First-principles data

At the HSE06 level, a Na_Al center in GaAl3P4 (#215) (an ordered alloy) shows a Na–P nearest-neighbour bond length for charge +1 of 2.69 angstrom, a Na displacement from the ideal lattice site, charge state +1 of 0.16 angstrom, a Na–P nearest-neighbour bond length for charge 0 of 2.62 angstrom, a Na displacement from the ideal lattice site, charge state 0 of 0.25 angstrom, a Na–P nearest-neighbour bond length for charge -1 of 2.59 angstrom and a Na displacement from the ideal lattice site, charge state -1 of 0.19 angstrom.